r2SCAN+D3(BJ) run on triclinic C₂H₂BClF₃N (P1̄), P = 0.5 GPa (remark: without LO-TO splitting) finished: highest phonon wavenumber at q = 0 (without LO–TO splitting) = 3157 cm-1